SiClCH3* → CH3* + SiCl* on hex. MoSi2(10-11) (Si-term.) by rev-vdW-DF2 (remark: not checked against measurements) => surface reaction energy ΔE, each adsorbate in its own cell -0.16 eV
monoclinic ZrO2, interstitial C, charge +2, C1 symmetry, local vibrational mode: the highest of 3 by PBEsol at r2SCAN's lattice (remark: its lab check passed, but had no case like this) => mode frequency (harmonic) 1254 1/cm
amorphous hydrogenated silicon carbide (a-SiC:H) containing 42 at.% hydrogen (Si40C44H60 model), one HF molecule by r2SCAN on r2SCAN+rVV10 geometries (remark: not checked against measurements; the glass is a bond-switching model) => energy barrier for permeation from the gas phase to the highest saddle point on the most favourable path through the glass, median across 5 simulation cells 0.83 eV, diffusion energy barrier ΔE_diff (top of the easiest pathway through the glass, with the lowest-energy site as zero), median value for 5 cells 1.08 eV
Si(111):H (one H per top-layer Si), reaction Si-H* + AlMe3 → Si-AlMe2* + CH4 (ligand exchange on a hydrogen-ended surface), 1.15 nm² cell by transition-state theory on HSE06-D3(BJ)//r2SCAN+rVV10 (remark: not checked against measurements) => log10 k for the surface reaction of the adsorbed reactant (k in s⁻¹, 300 °C) 2.6, log10 k for the surface reaction of the adsorbed reactant (k in s⁻¹, 400 °C) 4.0
gas-phase dissociative electron attachment e⁻ + TeCl(OEt) → Te(OEt) + Cl⁻ by PBE0-D3(BJ)//ωB97X-D3(BJ) (remark: not checked against measurements) => thermochemical reaction threshold ΔE(0 K) -0.75 eV
C40 HfSn2, r2SCAN structure by r2SCAN + SOC => ballistic conductance per unit area across the (0001) plane 0.404 ×10¹⁵ S/m², ballistic conductance per unit area across the (10-10) plane 0.477 ×10¹⁵ S/m², ballistic conductance per unit area across the (11-20) plane 0.481 ×10¹⁵ S/m², ballistic conductance per unit area across the (10-11) plane 0.460 ×10¹⁵ S/m²
anion dissociation (BCl2⁻ → BCl⁻ + Cl, gas phase) by ωB97M-V//ωB97X-D3(BJ) (remark: not checked against measurements) => dissociation energy at 0 K 4.94 eV
bare Cu(111), reaction RuO4 → RuO3* + O* at a full inhibitor layer of aniline (bound by aniline → C6H6N* + ½ H2; 5.4 per nm²), 1.48 nm² cell, gas at 10 Pa by transition-state theory on rev-vdW-DF2//r2SCAN+rVV10 (remark: not checked against measurements; from a constrained structure, not a true saddle; the top may be a constrained point on the way into the layer; with estimated vibrations) => log10 of the surface reaction rate constant relative to the adsorbed state, k in s⁻¹, T = 250 °C -25.0
β-Ga2O3 [C2/m, monoclinic], Se atom occupying an O lattice site, threefold (two octahedral Ga neighbors) O site, neutral, averaged over directions by r2SCAN + T-matrix and Boltzmann transport (remark: this method missed its lab check) => κL at 300 K with 1 × 10¹⁷ defects/cm³ 18.7 W m⁻¹ K⁻¹, κL at 300 K with 1 × 10¹⁸ defects/cm³ 18.7 W m⁻¹ K⁻¹, kL (300 K, defect conc. 1e19 cm⁻³) 18.4 W m⁻¹ K⁻¹, κL at 300 K with 1 × 10²⁰ defects/cm³ 16.3 W m⁻¹ K⁻¹, lattice thermal conductivity at 300 K for a defect concentration of 1 × 10²¹ cm⁻³ 10.3 W m⁻¹ K⁻¹
α-cristobalite SiO2(101) with 4.9 single silanols per nm², reaction Hf-O-H* + TiCl4 → Hf-O-TiCl3* + HCl (next cycle's ligand exchange; following O-H* + HfCl4 → O-HfCl3* + HCl and then O-HfCl3* + H2O → O-HfCl2(OH)* + HCl and then O-HfCl2(OH)* + H2O → O-HfCl(OH)2* + HCl and then O-HfCl(OH)2* + H2O → O-Hf(OH)3* + HCl; the grafted Hf is bonded to one O and one OH of the surface), 1.63 nm² cell by HSE06-D3(BJ)//r2SCAN+rVV10 (remark: r2SCAN+rVV10 missed its lab check on barriers; a lower path may exist; other bonds change too) => activation energy relative to the initial point of the path 1.16 eV, transition state energy with respect to the isolated reactants -0.30 eV, reverse activation barrier measured from the adsorbed final state 0.23 eV, overall reaction barrier, maximum energy rise from any state to a subsequent state, including product desorption 1.19 eV
Ge-I, substitutional Co, net spin 1 μB at charge 0 and 2 μB at charge -1 by DD-r2SCAN (remark: may be a broken-symmetry spin state; depends on the cell's size; from an extrapolated curve; such barriers missed their lab check, and real ones can be far lower) => classical electron-capture energy barrier from the crossing of the configuration-coordinate curves, initial charge 0 1.52 eV, classical hole capture barrier at charge -1 from the configuration coordinate diagram 0.34 eV
gas-phase addition of H2O to RuO4 to form RuO3(OH)2 by PW6B95-D3(BJ)//ωB97X-D3(BJ) (remark: not checked against measurements; a species has a lower, rearranged form) => H(products) − H(reactants) at 298 K 100.5 kJ/mol